Simulation summary

AlGaHgTe₂Se₂ (C2) was studied in r²SCAN, where its density equals 5.696 g/cm³, its mean distance to the nearest neighbour equals 2.521 Å, its lattice constant a equals 8.392 Å, its lattice constant b equals 11.29 Å, its lattice constant c equals 6.011 Å and its β of the conventional cell equals 133.3 °.
Within r²SCAN, lithium hexahydridoplatinate(IV) (Li₂PtH₆) (Fm3̄m) ((001)-plane biaxial strain: +1.2%) is found to have a density of 4.688 g/cm³, a mean distance to the nearest neighbour of 1.796 Å, a shortest distance from Li to its first shell of neighbours of 2.372 Å, a longest distance from Li to its first shell of neighbours of 2.394 Å and a strain normal to the (001) plane of -0.692 %.
Within r²SCAN, Si₇Sn (I4̄2m) is found to have a density of 3.025 g/cm³, a mean distance to the nearest neighbour of 2.382 Å, a lattice constant a of 5.577 Å, a lattice constant c of 11.13 Å and a mean distance from the Sn site to its 4 nearest neighbours of 2.560 Å.
TiLa₂CaO₆ (C2/m) was studied in HSE06, where its density equals 5.674 g/cm³, its mean distance to the nearest neighbour equals 2.069 Å, its lattice constant a equals 9.887 Å, its lattice constant b equals 5.708 Å, its lattice constant c equals 5.753 Å and its β of the conventional cell equals 123.7 °.
Within r²SCAN, HgMg₇O₈ (Cmmm) is found to have a density of 5.144 g/cm³, a mean distance to the nearest neighbour of 2.092 Å, a lattice constant a of 6.124 Å, a lattice constant b of 12.22 Å, a lattice constant c of 4.304 Å and a mean distance from the Hg site to its 6 nearest neighbours of 2.280 Å.
Within HSE06, BeZn2SeTeS (Cm) is found to have a density of 4.814 g/cm³, a mean distance to the nearest neighbour of 2.325 Å, a lattice constant a of 20.53 Å, a lattice constant b of 3.952 Å, a lattice constant c of 6.818 Å and a β of the conventional cell of 109.3 °.
TiCs₂Se₃ (Cmcm) was studied in HSE06, where its density equals 4.286 g/cm³, its mean distance to the nearest neighbour equals 2.835 Å, its lattice constant a equals 13.13 Å, its lattice constant b equals 9.461 Å, its lattice constant c equals 6.871 Å and its mean distance from the Ti site to its 5 nearest neighbours equals 2.490 Å.
LuCo4Au (F-43m) was studied in r²SCAN, where its density equals 12.15 g/cm³, its mean distance to the nearest neighbour equals 2.577 Å, its lattice constant a equals 6.926 Å and its mean distance from the Co site to its 6 nearest neighbours equals 2.449 Å.
Within r²SCAN, Pt5AlGe (P4/mmm) is found to have a density of 16.41 g/cm³, a mean distance to the nearest neighbour of 2.593 Å, a lattice constant a of 3.929 Å, a lattice constant c of 7.049 Å and a mean distance from the Ge site to its 8 nearest neighbours of 2.528 Å.
In₂TlMn₃Ti₆ (Cmmm) was studied in r²SCAN, where its density equals 7.649 g/cm³, its mean distance to the nearest neighbour equals 2.667 Å, its lattice constant a equals 4.347 Å, its lattice constant b equals 13.04 Å, its lattice constant c equals 6.788 Å and its mean distance from In to its 12 nearest neighbours equals 2.997 Å.
BiNa₂IO₆ (Fm3̄m) was studied in HSE06, where its density equals 5.629 g/cm³, its mean distance to the nearest neighbour equals 2.116 Å, its lattice constant a equals 8.262 Å and its mean distance from the Na site to its 12 nearest neighbours equals 2.928 Å.
BiAgSrBa (F4̄3m) was studied in r²SCAN, where its density equals 6.453 g/cm³, its mean distance to the nearest neighbour equals 3.564 Å, its lattice constant a equals 8.231 Å and its mean distance from the Sr site to its 8 nearest neighbours equals 3.564 Å.
ScSbSe3 (P21/m) was studied in PBEsol, where its density equals 5.057 g/cm³, its mean distance to the nearest neighbour equals 2.677 Å, its lattice constant a equals 6.602 Å, its lattice constant b equals 3.900 Å, its β of the conventional cell equals 103.3 ° and its mean distance from the Sb site to its 6 nearest neighbours equals 2.890 Å.
Within r²SCAN, PtIr (P4/nmm) is found to have a density of 21.68 g/cm³, a mean distance to the nearest neighbour of 2.703 Å, a lattice constant a of 2.748 Å, a lattice constant c of 7.859 Å and a mean distance from the Ir site to its 12 nearest neighbours of 2.727 Å.
Within r²SCAN, Co₅Mo (P6̄2m) (remark: doubtful) is found to have a density of 9.552 g/cm³, a mean distance to the nearest neighbour of 2.485 Å, a lattice constant a of 4.373 Å, a lattice constant c of 4.100 Å and a mean distance from the Mo site to its 12 nearest neighbours of 2.541 Å.
Within r²SCAN, In2B2AsSb3 (P-4m2) is found to have a density of 5.883 g/cm³, a mean distance to the nearest neighbour of 2.452 Å, a lattice constant a of 4.032 Å, a lattice constant c of 12.00 Å and a mean distance from the B site to its 4 nearest neighbours of 2.367 Å.